According to HSE06 (partly with r2SCAN force constants) + T-matrix, a vacancy on Si's site in 3C-SiC in F-43m (charge +2) (remark: not checked against measurements; the defect's scattering is probably a little low; a charged defect's resonance can depend on the cell's size; the change in the bonds probably reaches beyond the atoms calculated; rough, as its electronic state depends on the k-points; a lower structure may have been missed; this charge state may not be the stable one) has a minimum resonant phonon-scattering frequency, sharp or broad, from the phase shifts δ(ω) of 11 THz.